First-principles data

The (11$\bar{2}$0) surface plane of rhombohedral Al$_{4}$PtRu$_{3}$ in R$\bar{3}$m (film thickness 10.5 Å) was studied in DFT (PBEsol), where its work function equals 4.83 eV.
A (10$\bar{1}$0)-cut slab of RuB (~12 Å thick) was studied in DFT (r2SCAN), where its work function equals 5.11 eV.
Within DFT (PBEsol), the (101) surface plane of tetragonal RhTa in P4/mmm (film thickness 18.2 Å) is found to have a work function of 4.51 eV.
Within DFT (r2SCAN), the (100) surface plane of tetragonal NiRhFeMo in I$\bar{4}$m2 (film thickness 5.5 Å) is found to have a work function of 4.56 eV.
The (100) surface plane of orthorhombic CoVGe in Pnma (film thickness 6.0 Å) was studied in hybrid DFT (HSE06), where its work function equals 3.51 eV.
Within WC, the (11$\bar{2}$0) surface plane of rhombohedral CuAu$_{3}$ in R$\bar{3}$m (film thickness 8.5 Å) is found to have a work function of 4.74 eV.
The (110) surface plane of tetragonal InSrBa$_{2}$ in I$\bar{4}$ (film thickness 10.0 Å) was studied in DFT (r2SCAN), where its work function equals 2.32 eV.
Within N12, the (100) surface plane of tetragonal CuRuCaSi$_{2}$ in I$\bar{4}$m2 (film thickness 11.9 Å) is found to have a work function of 3.67 eV.
A (11$\bar{2}$0)-cut slab of Y$_{4}$C$_{2}$Te (≈7-Å-thick layer with the outermost Te substituted by S, indices in the ordered crystal's lattice basis) was studied in HSE12s+SOC (remark: doubtful), where its work function equals 2.62 eV.
Within DFT (r2SCAN), the (110) surface plane of cubic AlCuRhHf in F$\bar{4}$3m (film thickness 8.8 Å) is found to have a work function of 4.13 eV.
Within DFT (r2SCAN), a (0001)-cut slab of Mo$_{2}$VTi$_{2}$ (≈14-Å-thick layer with the outermost Ti substituted by Nb, indices in the ordered crystal's lattice basis) is found to have a work function of 3.50 eV.
The (110) surface plane of tetragonal ZnRh$_{3}$W$_{2}$ in P4/mmm (film thickness 5.9 Å) was studied in hybrid DFT (HSE06), where its work function equals 4.66 eV.
Within hybrid DFT (HSE06), the (110) surface plane of tetragonal AlInZr$_{2}$ in P4/mmm (film thickness 4.3 Å) is found to have a work function of 3.66 eV.
The (101) surface plane of tetragonal Mg$_{4}$CaBa$_{5}$ in P4/mmm (film thickness 16.7 Å) was studied in DFT (r2SCAN), where its work function equals 2.68 eV.
The (10$\bar{1}$0) surface plane of hexagonal InPt$_{2}$Ba in P6$_{3}$/mmc (film thickness 8.0 Å) was studied in DFT (r2SCAN), where its work function equals 3.57 eV.
Within r²SCAN+SOC, the (100) surface plane of tetragonal ZnPt$_{2}$LaSi in P4/nmm (film thickness 4.2 Å) is found to have a work function of 3.60 eV.
Within r²SCAN+SOC, the (110) surface of ZrAg2In in Fm-3m (7.1 Å film) is found to have a work function of 4.41 eV.
Within DFT (PBEsol), the (100) surface of SnAs in I4mm (9.9 Å film) is found to have a work function of 4.73 eV.
The (100) surface plane of tetragonal IrLaGeN in P4/nmm (film thickness 12.1 Å) was studied in DFT (PBEsol), where its work function equals 3.32 eV.
Within WC, the (001) surface plane of tetragonal Co$_{4}$LaB$_{4}$ in P4$_{2}$/n (film thickness 7.5 Å) is found to have a work function of 3.53 eV.
Within MGGAC, the (001) surface of NbVB in I4/mmm (19.5 Å film) is found to have a work function of 3.67 eV.
Within HSEsol, a (100)-cut slab of InAu$_{2}$Ni (film thickness ca. 8 Å, Miller indices {110} referred to the underlying tetragonal lattice) is found to have a work function of 4.73 eV.
The (110) surface of RuIrO4 in I41md (6.7 Å film) was studied in hybrid DFT (HSE06), where its work function equals 6.12 eV.
The point defect $\mathrm{Hg_{In}}$ in a sheet of InSbSe$_{3}$ (sublattice concentration 1/4) was studied in DFT (PBEsol), where its work function equals 5.35 eV.